Within DFT (r2SCAN), orthorhombic ZnAuPd14 (No. 38) is found to have a nearest-neighbour spacing d(Pd–Pd) of 2.73 Å, a dNN(Pd–Zn) of 2.74 Å and a dNN(Pd–Au) of 2.75 Å.

Within r2SCAN+U+rVV10, RbWBr6 (C2/c) is found to have a dNN(W–Br) of 2.49 Å and a dNN(Rb–Br) of 3.63 Å.